{"formula": "magnesium platinum arsenide MgPtAs", "sg": "F-43m, No. 216", "case": "V_Mg^0 center, 48-atom supercell", "xc": "r2SCAN", "average nearest-neighbor outward relaxation at the defect site [Å]": -0.800, "displacement d_max of the most displaced host atom [Å]": 0.800}
{"formula": "Al2AsP", "sg": "Pmn2_1, No. 31", "case": "(1 0 0)-oriented surface, 3.9 Å thick film", "xc": "HSE06", "average nearest-neighbor distance ⟨dNN⟩ [Å]": 2.318, "slab thickness d between the centres of the outermost atoms [Å]": 2.504, "min. internuclear distance [Å]": 2.289}
{"formula": "CdIn2GeAs4", "sg": "I-42m", "xc": "HSE06", "calculated bandgap [eV]": 0.40}
{"formula": "niobium palladium germanide NbPdGe", "sg": "Pnma, No. 62", "xc": "PBEsol", "V/N [Å3/atom]": 15.5}
{"formula": "double perovskite Ca2CoO6Te", "xc": "PBEsol", "net magnetization [μB/atom]": 0.30}
{"formula": "barium tantalum niobium oxide Ba5Ta3NbO15", "sg": "P3m1, No. 156", "xc": "r2SCAN", "reciprocal of the direction-averaged inverse hole effective mass [m0]": 1.540, "Ba5Ta4O15–Ba5Nb4O15 mixing energy (P-3m1 endmembers as reference) [meV per atom]": -4.513}
{"formula": "Ag2BeSe3SiTe", "sg": "P1, No. 1", "xc": "HLE17", "50th-percentile optical transition energy [eV]": 5.517}
{"formula": "scandium bismuth oxide Sc2BiO2", "sg": "I4/mmm, No. 139", "case": "(1 0 1)-oriented surface, 10.5 Å thick film", "xc": "r2SCAN", "WF [eV]": 2.56}
{"formula": "TiCo3 intermetallic", "sg": "I4/mmm, No. 139", "case": "(1 0 0)-oriented surface, 7.1 Å thick film", "xc": "WC", "remark": "doubtful", "near-Fermi-level density of states (DOS, window half-width ≈ 0.2 eV) [states/eV per atom]": 1.352, "spin polarization P close to the Fermi level [%]": -58.55, "largest local spin magnetic moment μ_spin [μ_B]": 1.615}
{"formula": "AsIn6P5", "sg": "P-4m2, No. 115", "case": "C_P center (site 2 of 3), on 1 of 10 sublattice sites", "xc": "MACE-MPA-0 (machine-learned potential)", "substitution energy E_sub [eV]": 2.86}
{"formula": "titanium palladium germanide TiPdGe", "sg": "P6_3mc, No. 186", "xc": "HSE06", "calculated bandgap [eV]": 0.00}
{"formula": "Zr10Ti2PdIn3 intermetallic", "sg": "P4mm, No. 99", "case": "intermediate pair", "xc": "r2SCAN+SOC", "remark": "doubtful: it includes the strain energy of another functional's geometry", "pair interaction energy E_int (negative values indicate attraction) [eV]": -0.254}
{"formula": "HfZr2Co3 intermetallic", "sg": "P-3m1, No. 164", "xc": "SevenNet-l3i5 (machine-learned potential)", "heat of formation [eV/atom]": -0.34}
{"formula": "nickel oxide NiO", "sg": "R-3m, No. 166", "xc": "BLYP+U", "largest local spin magnetic moment μ_spin [μ_B]": 1.723, "observed": "ordered moment 2 μB (rhombohedral, for Ni, neutron diffraction)"}
{"formula": "Ta2W5 intermetallic", "sg": "R-3m, No. 166", "case": "(0001)-oriented surface, 6.4 Å thick film", "xc": "rMS-RPBEl", "remark": "doubtful: it includes the strain energy of another functional's geometry", "specific surface energy [J m⁻²]": 3.74}
{"formula": "W2Rh9Ga", "sg": "P4/mmm", "case": "Zr substituting for W, 1 in 8", "xc": "PBEsol", "substitution energy E_sub [eV]": -1.54}
{"formula": "tin germanide SnGe", "sg": "P6_3/mmc, No. 194", "case": "(10-11)-oriented surface, 10.9 Å thick hydrogen-passivated film", "xc": "PBEsol", "surface energy γ relative to the bulk crystal and gas-phase H2 [J m⁻²]": 0.408}
{"formula": "ytterbium copper antimonide YbCuSb", "sg": "P6_3/mmc, No. 194", "case": "Zn_Cu center, on 1 of 8 sublattice sites", "xc": "BEEF-vdW", "remark": "doubtful", "near-Fermi-level density of states (DOS, window half-width ≈ 0.4 eV) [states/eV per atom]": 0.274}
{"formula": "Ba2Pt intermetallic", "sg": "R-3m, No. 166", "case": "(11-20)-oriented surface, 11.3 Å thick film", "xc": "PBEsol", "near-Fermi-level density of states (DOS, window half-width ≈ 0.2 eV) [states/eV per atom]": 0.672}
{"formula": "NbRh4Al5 intermetallic", "sg": "P4/mmm, No. 123", "case": "(1 1 0)-oriented surface, 8.3 Å thick film", "xc": "PBEsol", "specific surface energy [J m⁻²]": 2.09}
{"formula": "AgAl2B2Na3S8", "sg": "C2, No. 5", "xc": "MACE-MPA-0 (machine-learned potential)", "Voigt–Reuss–Hill shear modulus [GPa]": 20.69, "E_VRH [GPa]": 54.79, "highest zone-center phonon frequency of the computed cell [1/cm]": 586.5, "polycrystalline Poisson's ratio ν (Hill average)": 0.324, "polycrystalline longitudinal sound velocity [km/s]": 5.425, "polycrystalline transverse sound velocity [km/s]": 2.768}
{"formula": "Ti5In4Ga intermetallic", "sg": "P4/mmm, No. 123", "case": "(1 1 0)-oriented surface, 4.1 Å thick film", "xc": "PBEsol", "near-Fermi-level density of states (DOS, window half-width ≈ 0.2 eV) [states/eV per atom]": 2.295}
{"formula": "Ba4O12RuTa2Zr", "sg": "R-3m, No. 166", "xc": "HSE06", "electron effective mass m* [m0]": 0.89}
{"formula": "Hg4Mg2Se3Te3", "sg": "P1, No. 1", "case": "V_Hg^0 center (site 3 of 4), relative to the pure elements, supercell of 36 atoms", "xc": "PET-OMAD-S+D3(BJ) (machine-learned potential)", "formation enthalpy [eV]": 1.23}
{"formula": "MgZr5Zn4", "sg": "P4/mmm", "case": "(101) surface, 6.5 Å film", "xc": "PBEsol", "near-Fermi-level density of states (DOS, window half-width ≈ 0.2 eV) [states/eV per atom]": 1.007}
{"formula": "H2S2Sr", "sg": "P-3m1, No. 164", "xc": "rVV10", "reciprocal of the direction-averaged inverse hole effective mass [m0]": 0.787}
{"formula": "BaMg11Zn intermetallic", "sg": "P-1, No. 2", "case": "Zn_Mg^0 center (next to 8 Mg and 2 Zn), relative to the pure elements, supercell of 26 atoms", "xc": "HSE06", "remark": "doubtful: it includes the strain energy of another functional's geometry", "formation enthalpy [eV]": -0.14}
{"formula": "Ta4InC2P", "sg": "P-6m2", "case": "Nb substituting for Ta (site 1 of 2), 1 in 16", "xc": "OFR2", "near-Fermi-level density of states (DOS, window half-width ≈ 0.4 eV) [states/eV per atom]": 0.375}
{"formula": "PbSe2", "sg": "I4/mcm", "case": "Hf substituting for Pb, 1 in 8", "xc": "PBEsol", "calculated highest occupied to lowest unoccupied eigenvalue gap [eV]": 0.000}
{"formula": "niobium silicide Nb5Si3", "sg": "Fmmm, No. 69", "xc": "LDA", "near-Fermi-level density of states (DOS, window half-width ≈ 0.4 eV) [states/eV per atom]": 0.428}
{"formula": "Ge2O6SnZn", "sg": "C2/c, No. 15", "case": "(0 0 1)-oriented surface, 10.6 Å thick film", "xc": "vdW-DF-C09", "valence band maximum below the vacuum level [eV]": 5.87}
{"formula": "strontium aluminum silicide Sr3Al2Si2", "sg": "Immm, No. 71", "case": "(0 1 0)-oriented surface, 11.9 Å thick film", "xc": "r2SCAN", "average nearest-neighbor distance ⟨dNN⟩ [Å]": 2.836, "slab thickness d between the centres of the outermost atoms [Å]": 10.09, "min. internuclear distance [Å]": 2.475}